Computed values

DFT (r2SCAN) gives the Cd$_\text{Ga}$–Be$_\text{i}$ pair in GaN (charge +1, C1 but nearly Cs symmetry, local vibrational mode: the 3rd highest of 7, in a phonon gap) (remark: its lab check passed, but had no case like this) a harmonic frequency of 518 cm^-1.

r2SCAN ΔSCF on r2SCAN+rVV10 geometries gives a surface Hf atom (bonded to 4 O and 2 F, and to N of the adsorbate; 0.9 Å below the adsorbate-free surface's top heavy atom; one of 2 alike) beside intact adsorbed HfCp(NMe2)3 on fluorinated (001)-oriented m-HfO$_2$ slab with 7.6 bridge-bonded F atoms per nm² (surface concentration Γ = 0.95 nm⁻²) (remark: its lab check passed, but had no case like this; one of several forms of this termination; the surface is metastable, as it has a lower form; less sure for a transition metal in a compound) a Hf 4f7/2 binding energy shift relative to the substrate peak of -0.05 eV, an initial-state contribution to the Hf 4f7/2 core-level shift relative to the substrate peak of -0.15 eV and a ΔBE_final(Hf 4f7/2) vs. substrate peak of 0.10 eV.

G0W0@ωB97X-D3(BJ)//ωB97X-D3(BJ) gives gaseous Sc(tBu)Cl2 (name: (tert-butyl)dichloroscandium) (remark: not checked against measurements) an IE of occupied level 7, numbered from the top with degenerate levels merged of 13.8 eV, an IE of occupied level 8, numbered from the top with degenerate levels merged of 14.6 eV, an IE of occupied level 9, numbered from the top with degenerate levels merged of 15.4 eV, an IE of occupied level 10, numbered from the top with degenerate levels merged of 16.1 eV, an IE of occupied level 11, numbered from the top with degenerate levels merged of 18.4 eV and an IE of occupied level 12, numbered from the top with degenerate levels merged of 22.5 eV.

PBEsol with spin-orbit coupling predicts that an SnS-type monolayer of Si2SSe (Si and S above, Si and Se below) (relaxed from a polar start) (remark: not checked against measurements; another form is lower than the polar one) has a valence band top relative to E$_{vac}$ above the layer, at k = 0.74 k$_X$ on Γ–X of -4.509 eV and a conduction band minimum at 0.80 of the way along Γ–Y relative to the top vacuum level of -4.010 eV.

r2SCAN on r2SCAN+rVV10 geometries gives a polar o-phase (Pca21) ZrO$_2$ (100) film with 6 layers of metal ions and vacuum on both sides (polar axis along c, 1×2 cell, no passivation, 1 Zr replaced by Y with 1 interstitial H per 51 Å² cell, dopants in the first cation layer) (remark: not checked against measurements; the doped film is only metastable) a solution energy, taking up bixbyite Y$_2$O$_3$ and H$_2$O and giving off monoclinic ZrO$_2$ of -1.235 eV per Y and a doping-induced shift of the dopant-side vacuum level relative to the far-side vacuum level of -1.12 eV.

HSE06 on r2SCAN+rVV10 geometries gives Se-for-anion substituted Pca21 ZrO$_2$, 3.12% of the anion sites (homogeneous switching, Pca2_1 → Pbcm → Pca2_1 with O crossing the cation planes, stress-free Zr$_{32}$O$_{62}$Se$_2$ cell) a theoretical electronic band gap (at the transition state) of 3.05 eV.

HSE06 ΔSCF predicts that an O atom (bonded to 4 Zr at 2.11 to 2.36 Å; 2.2 Å from the defect's centre; 5.9 Å into the amorphous ZrO2 from the interface) at an O vacancy (charge +1; spin moment 1 μB; 5.6 Å into the amorphous ZrO2 from the interface) in a stack of bilayer of a-ZrO$_2$ on top of a-Al$_2$O$_3$ (remark: atoms' shifts narrowly missed their lab check; one small model of the interface; the mean of any spin-split line; includes a wider rearrangement of the stack) has a XPS binding-energy shift of O 1s from the same atom's defect-free value of 0.10 eV.

DFT (PBEsol) predicts that Ni_Al at the Σ3 (112)[1$\bar{1}$0] STGB in CsCl-type IrAl (one impurity atom per 0.88 nm²) (remark: not checked against measurements) has a lowest segregation energy, referenced to a substitutional site in bulk IrAl (negative values favour segregation) of -0.35 eV.

r2SCAN on r2SCAN+rVV10 geometries gives a Ga atom (in C2H6GaO3; bonded to O and C, and to 2 O of the surface) of the adsorbed product of the step O-GaMe2* + O3 → O-GaMe(OOOMe)* (earlier: GaMe3 binds at O-H and loses Me as CH4) on hydroxylated β-Ga$_2$O$_3$(010) at a terminal OH coverage of 5.8 nm⁻² and a bridging OH coverage of 5.8 nm⁻² (surface concentration Γ = 0.73 nm⁻²) (remark: the product may have lower forms) a net Bader charge of the gallium atom in the ground state of 1.69 e, a Bader charge of Ga with the core hole (hole charge included) of 2.04 e and an extra electrons in the adsorbate's Bader volumes with the core hole relative to the ground state (overestimate of charge transfer) of 0.32.

hybrid DFT (HSE06) predicts that near-interfacial O_i defect in an a-HfO$_2$/a-Al$_2$O$_3$ stack (in a-HfO$_2$ 3.2 Å from interface 2, nearest neighbours 1 Al + 1 Hf + 1 O when q = +2, 1 Al + 2 Hf when q = -2) (remark: one site in one model; the glass itself may hold the carrier; includes a wider rearrangement of the stack; not converged with the cell's size; its depth differs with its charge; this method missed its lab check) has a trap energy E$_T$ − E$_V$ for the +2/+1 transition, with respect to the a-HfO$_2$ valence band of 0.60 eV, an E$_C$ − E$_t$ (+2/+1, a-HfO$_2$) of 4.95 eV, a trap energy E$_T$ − E$_V$ for the +2/+1 transition, with respect to the a-Al$_2$O$_3$ valence band of 0.34 eV and an E$_C$ − E$_t$ (+2/+1, a-Al$_2$O$_3$) of 5.09 eV.

G0W0@ωB97X-D3(BJ)//ωB97X-D3(BJ) predicts that gaseous WHF5 (name: pentafluorohydridotungsten) (remark: not checked against measurements) has an IE of occupied level 1, numbered from the top with degenerate levels merged of 13.0 eV, an IE of occupied level 2, numbered from the top with degenerate levels merged of 14.9 eV, an IE of occupied level 3, numbered from the top with degenerate levels merged of 15.4 eV, an IE of occupied level 4, numbered from the top with degenerate levels merged of 15.9 eV, an IE of occupied level 5, numbered from the top with degenerate levels merged of 16.6 eV and an IE of occupied level 6, numbered from the top with degenerate levels merged of 17.6 eV.

RPBE on r2SCAN geometries gives indium diffusion via vacancies in ZrC (Fm$\bar{3}$m) (substitutional on the Zr site, paired with a Zr vacancy, chemical potentials limited by the elemental phases or spontaneous vacancy formation, competing compounds neglected) (remark: the same calculation in r2SCAN missed its lab check; a lower path may be missing; diffusion in real samples may be far faster) an activation energy of diffusion with equilibrium vacancies, Zr-rich of 8.78 eV and an activation energy of diffusion with equilibrium vacancies, C-rich of 7.90 eV.

HISS predicts that V$_\text{Al}$ in AlAs (net spin moment: 1 μB for charge -2, 0 μB for charge -3) (remark: from an extrapolated curve; such barriers missed their lab check, and real ones can be far lower) has a classical h⁺ capture barrier (CCD curve crossing, q$_{initial}$ = -3) of 1.59 eV.

optB88-vdW//rev-vdW-DF2 predicts that the reaction 6 Al(C2H5)3(g) + 1/2 [ScI3]2(g) → Al3Sc(s) + 3 Al(C2H5)2I(g) + 6 C2H4(g) + 6 C2H6(g) (remark: this method missed its lab check, putting depositions too far uphill) has an E$_{elec}$(products) − E$_{elec}$(reactants) of 1.06 eV, a reaction free energy at 200 °C with each gas at 1 bar of -4.12 eV, a reaction free energy at 300 °C with each gas at 1 bar of -5.14 eV and a reaction free energy at 400 °C with each gas at 1 bar of -6.12 eV.

r2SCAN on HSE06 geometries gives Al on Zr's site next to C on O's site in monoclinic ZrO2 (P21/c) (charge +2, spin 1/2, on the O site with 3 Zr at a mean 2.09 Å, about C1 symmetry, nucleus: Zr with 7 O at 2.08 to 2.30 Å, 3.21 Å from the atom with the most spin) (remark: the isotropic part lacks core polarization; in a test radical the isotropic part was over 25% off the all-electron value) a ⁹¹Zr anisotropic hyperfine coupling constant b (A∥ = a + 2b) of -2.32 MHz.

harmonic transition-state theory on rev-vdW-DF2 predicts that the reaction SiCl$_4$* → SiCl$_3$* + Cl* on Ni-terminated δ-Ni$_2$Si(100) (axes b < a < c) precovered with 7.6 O per nm² (simulation cell of 1.05 nm² in the surface plane) (remark: this method missed its lab check on clean surfaces' barriers; the surface itself rearranges; the layer rearranges into a lower form than its reference; the layer has a lower arrangement that the search missed; counts from the reactant's rearranged layer; may include a further rebuilding of the surface) has a log10 of the forward rate coefficient in s⁻¹ at 200 °C of 5.1, a log10 of the forward rate coefficient in s⁻¹ at 300 °C of 6.3 and a log10 of the forward rate coefficient in s⁻¹ at 400 °C of 7.2.